DFT results

[r²SCAN] ScGe3 (space group Pm-3m): reflectance at a wavelength of 450 nm = 72 %, reflectance at a wavelength of 550 nm = 73 %, reflectance at a wavelength of 633 nm = 77 %, reflectance at a wavelength of 650 nm = 76 %
[r²SCAN] L12 HfIr3: reflectance at a wavelength of 450 nm = 43 %, reflectance at a wavelength of 550 nm = 47 %, reflectance at a wavelength of 633 nm = 53 %, reflectance at a wavelength of 650 nm = 52 %